Computed values

At the GGA-PBEsol level, the 8-formula-unit BaZrO3 perovskite supercell with 4 Ca substituted for Ba (single quasirandom atomic arrangement, relaxed to σij = 0) (remark: not checked against measurements; the perovskite cell's tilts and polarity may come from its cation order) shows an energy measured from the phase-separated perovskites 0.5 BaZrO3 + 0.5 CaZrO3 of 168.5 meV per formula unit.